Eu3B2O6 (space group R-3c), Si substituting for B, 1 in 8 | r2SCANh | calculated largest E$_g$ near the Fermi energy 1.483 eV | calculated energy of the lowest unoccupied state relative to the highest occupied state 0.257 eV | total magnetic moment per cell 83 μB | maximum local spin moment 6.792 μB
Cr1 Ni5 Rh2 (space group Pbam, No. 55), neutral V$_\text{Ni}$ (site 3 of 3), 32 atoms per supercell | PBEsol (remark: doubtful: the cells may be in different spin or electronic states, so their differences needn't come from the stated change) | total magnetic moment per cell 0.756 μB
Co2 Ge1 N1 Sr1 (space group Cmcm, No. 63), (1 0 0)-oriented surface, film thickness 5.8 Å | r2SCAN+rVV10 | density of states within about 0.2 eV of the Fermi energy 0.735 states/eV per atom
ordered Ta$_{0.5}$Nb$_{0.5}$W$_{1.75}$Mo$_{0.25}$ (space group P3m1, No. 156), Zr$_\text{Nb}$ (14-fold site), substitution level 1/6 | PET-MAD-S 1.6 (machine-learned potential) | substitution energy 0.39 eV
Cd3ZnS2Se2 (space group Amm2) | HSE06 | calculated minimum direct energy gap 1.214 eV
double perovskite Sr$_2$CoNbO$_6$ (space group Fm$\bar{3}$m, No. 225), neutral Li$_\text{i}$, 40-atom cell, μ$_i$ = μ$_i$(pure element) | r2SCAN (remark: doubtful: the cells may be in different spin or electronic states, so their differences needn't come from the stated change) | defect formation enthalpy ΔH$_f$ 2.80 eV
Sn3 Ti12 Zn1 (space group Im$\bar{3}$m, No. 229) | PBEsol | ΔH$_f$ -0.27 eV atom⁻¹
ordered Hg$_{0.4}$Zn$_{0.6}$Se$_{0.2}$Te$_{0.8}$ (space group R3m, No. 160), (11$\bar{2}$0)-oriented surface, film thickness 4.4 Å | HISS | conduction band minimum below the vacuum level 3.25 eV
ordered Cd$_{0.4}$Hg$_{0.2}$Zn$_{0.4}$S (space group Cm, No. 8), neutral V$_\text{Zn}$ (site 2 of 2), 30 atoms per supercell | r2SCAN+rVV10 (remark: doubtful: the moment doesn't fit the electron count, so bands are partly filled on this k-mesh) | total magnetic moment per cell 0.897 μB | maximum local spin moment 0.126 μB
Nb3 S4 (space group P6$_3$/m, No. 176), Ag$_\text{Nb}$, substitution level 1/12 | PBEsol | substitution energy 3.26 eV
CaAuCuGe2 (space group I-4m2), (100) surface, 6.3 Å film | HSE03 | calculated band gap 0.00 eV
As3 Se4 (space group C2/m, No. 12) | OFR2 | density of states within about 0.4 eV of the Fermi energy 0.195 states/eV per atom
Ru1 Ta1 Ti1 W1 (space group P4mm, No. 99), (1 1 0)-oriented surface, film thickness 17.7 Å | HSE06 | calculated band gap 0.00 eV
Ca1 Ge2 P2 (space group R$\bar{3}$m, No. 166) | HSE06 | calculated band gap 0.00 eV
CaZn3Al (space group I4mm), (100) surface, 4.2 Å film | PBEsol | E$_{surf}$ 1.00 J/m^2
Al3 Cu1 Ni3 (space group R3m, No. 160), (11$\bar{2}$0)-oriented surface, film thickness 5.3 Å | PBEsol | E$_{surf}$ 1.61 J/m^2
MgPd2Ga (space group P4/mmm) | r2SCAN | lattice constant a 4.330 angstrom | c-axis lattice parameter 3.176 angstrom
Bi1 O2 Y2 (space group I4/mmm, No. 139), Hf$_\text{Bi}$, substitution level 1/5 | PBEsol | substitution energy 3.19 eV
AcLaTl2TeSe3 (space group Pm) | SevenNet-l3i5 (machine-learned potential) | bulk elastic modulus 26 GPa
O3 Sn2 Zn1 (space group Pmn2$_1$, No. 31), 2D slab, 2 monolayers | r2SCAN | hole effective mass (harmonic mean over directions) 1.716 mₑ
Br3 Sc1, Se$_\text{Br}$ in a sheet, doped with 16.7% selenium | PBEsol (remark: doubtful) | conduction band minimum below the vacuum level 6.26 eV
Ge1 Ni3 Si1 (space group P$\bar{6}$m2, No. 187) | LDA (remark: doubtful: it includes the strain energy of another functional's geometry) | ΔH$_f$ -0.47 eV atom⁻¹
Ga2Al3PAs4 (space group R3m), neutral As-on-P antisite, 70-atom cell | HSE06 | calculated largest E$_g$ near the Fermi energy 1.990 eV | calculated energy of the lowest unoccupied state relative to the highest occupied state 1.990 eV
Fe1 Hf1 Mn1 Si2 (space group I$\bar{4}$m2, No. 119), (1 0 0)-oriented surface, film thickness 3.7 Å | PBEsol | total magnetic moment per atom 0.60 μ_B/atom
Au4 Sc1 (space group I4/m, No. 87) | HSE03 | calculated band gap 0.00 eV
Al1 Hf1 Mn4 (space group F$\bar{4}$3m, No. 216), neutral V$_\text{Al}$, 24 atoms per supercell | PBEsol | avg. 1NN radial relaxation around the defect (+ outward, − inward) -0.004 angstrom | max. displacement of host atoms 0.094 angstrom
InGa6As6Sb (space group Cm), neutral Ga vacancy (site 3 of 6), 42-atom cell | r2SCAN | calculated energy of the lowest unoccupied state relative to the highest occupied state 0.000 eV
Bi3 Cu1 Ti2 (space group P$\bar{4}$m2, No. 115), neutral Bi$_\text{Ti}$, 24 atoms per supercell | r2SCAN | avg. 1NN radial relaxation around the defect (+ outward, − inward) 0.213 angstrom | max. displacement of host atoms 0.354 angstrom
Co1 Ga3 La3 Sn2 (space group P$\bar{6}$2m, No. 189), (10$\bar{1}$0)-oriented surface, film thickness 19.2 Å | PBEsol | E$_{surf}$ 0.84 J/m^2
ilmenite-type CuVO3 (space group R-3), Bi substituting for V, 1 in 8 | TASK | total magnetic moment per cell 2 μB | maximum local spin moment 0.380 μB
Al1 Au2 (space group Fm$\bar{3}$m, No. 225), (1 1 0)-oriented surface, film thickness 12.7 Å | r2SCAN | nearest-neighbor distance averaged over all atoms 2.591 angstrom | geometric slab thickness excluding atomic radii 10.60 angstrom | min. internuclear distance 2.562 angstrom
Al2 Mg7 Zn2 (space group C2/m, No. 12) | HSE06 | calculated band gap 0.00 eV